First-principles data

According to DFT (r2SCAN), InAgBa₄O (space group Cmcm) has a resistivity times mean free path along worst axis of 65.8 ×10⁻¹⁶ Ω m² and a spin polarisation of current of 2 %.

According to DFT (r2SCAN), Cd₃AuLi₈ (space group Cm) has a resistivity times mean free path along worst axis of 14.8 ×10⁻¹⁶ Ω m².

At the DFT (r2SCAN) level, Sc2Au2Ga (space group P4/mbm) shows a resistivity times mean free path along worst axis of 24.7 ×10⁻¹⁶ Ω m².

At the DFT (r2SCAN) level, KPtSn3 (space group I4mm) shows a resistivity times mean free path along worst axis of 20.9 ×10⁻¹⁶ Ω m².

At the DFT (r2SCAN) level, SnPd₆Ba₂As (space group R3̄m) shows a resistivity times mean free path along worst axis of 35.7 ×10⁻¹⁶ Ω m².

At the DFT (r2SCAN) level, ordered Hf₀.₅Zr₀.₅Ir₃ (space group P4/mmm) shows a resistivity times mean free path along worst axis of 8.94 ×10⁻¹⁶ Ω m².

At the DFT (r2SCAN) level, La3V2N6 (space group I4/mmm) shows a resistivity times mean free path along worst axis of 216 ×10⁻¹⁶ Ω m².

According to DFT (r2SCAN), Sc2NiAl3 (space group P63/mmc) has a resistivity times mean free path along worst axis of 24.4 ×10⁻¹⁶ Ω m² and a spin polarisation of current of 50 %.

According to r²SCAN+U, VEu₂O₄ (space group C2/m) has a resistivity times mean free path along worst axis of 109 ×10⁻¹⁶ Ω m² and a spin polarisation of current of 100 %.

According to r²SCAN+rVV10, BiCuBaSb (space group P4/nmm) has a resistivity times mean free path along worst axis of 167 ×10⁻¹⁶ Ω m².

According to DFT (r2SCAN), Au₇Ca₃Si₄ (space group Imm2) has a resistivity times mean free path along worst axis of 41.0 ×10⁻¹⁶ Ω m².

At the DFT (r2SCAN) level, GaCu₃Ca₄ (space group Pmm2) shows a resistivity times mean free path along worst axis of 28.0 ×10⁻¹⁶ Ω m².

At the DFT (r2SCAN) level, Rh₂NiW (space group I4/mmm) shows a resistivity times mean free path along worst axis of 11.2 ×10⁻¹⁶ Ω m².

According to DFT (r2SCAN), Al₈MoZr₃ (space group R3m) has a resistivity times mean free path along worst axis of 26.5 ×10⁻¹⁶ Ω m².

According to DFT (r2SCAN), Ga₄Ir₄LaCa (space group P4/mmm) has a resistivity times mean free path along worst axis of 24.2 ×10⁻¹⁶ Ω m².

According to DFT (r2SCAN), Zn₂Ir₂RhMgY₃ (space group Amm2) has a resistivity times mean free path along worst axis of 22.9 ×10⁻¹⁶ Ω m².

At the DFT (r2SCAN) level, AcCdSi (space group Imma) shows a resistivity times mean free path along worst axis of 35.6 ×10⁻¹⁶ Ω m².

According to DFT (r2SCAN), Ta4ZnAlC2 (space group P-6m2) has a resistivity times mean free path along worst axis of 28.1 ×10⁻¹⁶ Ω m².

At the DFT (r2SCAN) level, Co₂Sc₅ (space group C2/c) shows a resistivity times mean free path along worst axis of 34.0 ×10⁻¹⁶ Ω m².

According to DFT (r2SCAN), In₆Ag₆Ca (space group Immm) has a resistivity times mean free path along worst axis of 18.3 ×10⁻¹⁶ Ω m².

At the r²SCAN+rVV10 level, HfSnSe4 (space group P2/m) shows a resistivity times mean free path along worst axis of 223 ×10⁻¹⁶ Ω m².

According to r²SCAN+rVV10, BiPtSr (space group Pnma) has a resistivity times mean free path along worst axis of 36.9 ×10⁻¹⁶ Ω m².

According to DFT (r2SCAN), NiMn₂N (space group P6₃/mmc) has a resistivity times mean free path along worst axis of 21.6 ×10⁻¹⁶ Ω m².

According to DFT (r2SCAN), Au₆Ag₅ (space group C2/m) has a resistivity times mean free path along worst axis of 15.4 ×10⁻¹⁶ Ω m².

At the DFT (r2SCAN) level, BaFe2H6 (space group P6/mmm) shows a resistivity times mean free path along worst axis of 493 ×10⁻¹⁶ Ω m².

At the DFT (r2SCAN) level, Zn₁₁CuMg₁₇ (space group Cm) shows a resistivity times mean free path along worst axis of 18.1 ×10⁻¹⁶ Ω m².

According to DFT (r2SCAN), Mn₂Th₂Si₂C (space group C2/m) has a resistivity times mean free path along worst axis of 33.3 ×10⁻¹⁶ Ω m².

At the DFT (r2SCAN) level, Zr₂Se₂S (space group C2/c) shows a resistivity times mean free path along worst axis of 35.0 ×10⁻¹⁶ Ω m².

According to r²SCAN+rVV10, AuAg₃Te₂ (space group Ibam) has a resistivity times mean free path along worst axis of 291 ×10⁻¹⁶ Ω m².

At the DFT (r2SCAN) level, Ga₂CrHf₆ (space group P6̄2m) shows a resistivity times mean free path along worst axis of 38.9 ×10⁻¹⁶ Ω m².

At the DFT (r2SCAN) level, PdMg₆Li₂ (space group P3̄m1) shows a resistivity times mean free path along worst axis of 15.5 ×10⁻¹⁶ Ω m².

At the DFT (r2SCAN) level, C14 Ru₂Gd shows a resistivity times mean free path along worst axis of 12.1 ×10⁻¹⁶ Ω m² and a spin polarisation of current of -14 %.